| formula | symmetry | case | method | workfunction [eV] |
|---|---|---|---|---|
| LaPtGe₂ (001) surface | Cmcm | 6.6 Å thick film | r2SCAN meta-GGA | 3.82 |
| CaLa2Zn | Immm | (001) surface, 18.4 Å film | r²SCAN+SOC | 2.54 |
| SrCa2Au | P4mm | (110) surface, 5.3 Å film | HSE12s+SOC | 2.62 |
| LaScP₂ | - | (112̄0) thin film, approximately 12 Å thick, indexed in the ordered unit cell, with Lu on the outermost La sites | HSE06 hybrid DFT | 4.23 |